Calculated properties

According to DFT-HSE06, triclinic As2I4·H2O in P1, triclinic has a calculated E_g^dir of 2.78 eV.

According to r2SCAN+D4, tetragonal As2Cl4F6 in P4/n, tetragonal has a calculated E_g^dir of 3.71 eV.

At the DFT-r2SCAN level, monoclinic cupric metaphosphate in C2/c, monoclinic shows a calculated E_g^dir of 1.09 eV.

At the DFT-r2SCAN level, KNaMn2P2 in P4/nmm shows a calculated E_g^dir of 1.27 eV.

At the DFT-HSE06 level, monoclinic Ru3As4Te2 in P2_1/c, monoclinic shows a calculated E_g^dir of 1.81 eV.

According to DFT-HSE06, orthorhombic indium thiobromide in Pmmn, orthorhombic has a calculated E_g^dir of 2.72 eV.

According to DFT-PBE, hexagonal lithium strontium arsenide LiSrAs in P6_3/mmc, hexagonal has a calculated E_g^dir of 1.26 eV.

At the DFT-r2SCAN level, NaAgPO4 in Pccm shows a calculated E_g^dir of 0.77 eV.

According to DFT-HSE06, MgIrO3 in R-3 has a calculated E_g^dir of 0.77 eV.

At the r2SCAN+rVV10 level, tetragonal Mn4Ba2As2Se3 in I-4m2, tetragonal shows a calculated E_g^dir of 0.69 eV.

According to DFT-r2SCAN, CsLaOs2O7 in P4/mmm has a calculated E_g^dir of 0.87 eV.

According to DFT-HSE06, trigonal ScRb3As2O6 in P-3m1, trigonal has a calculated E_g^dir of 4.56 eV.

At the HSEsol level, Cs2SnF6 in P-62m shows a calculated E_g^dir of 5.88 eV and a density of 5.60 g cm⁻³.

At the DFT-HSE06 level, cubic ruthenium diselenide in Pa-3, cubic shows a calculated E_g^dir of 1.40 eV.

At the DFT-HSE06 level, tetragonal cesium sodium gold sulfide CsNa2AuS2 in I4mm, tetragonal shows a calculated E_g^dir of 3.81 eV, a density of 4.03 g cm⁻³ and a ΔE vs. competing phases of 1 meV per atom.

Experimentally, BaCuTeF (P4/nmm) has a band gap of 2.3 eV (P4/nmm, 298 K, bulk). According to DFT-HSE06, BaCuTeF in P4/nmm has a calculated E_g^dir of 2.00 eV, a density of 6.20 g cm⁻³ and a ΔE vs. competing phases of -25 meV per atom.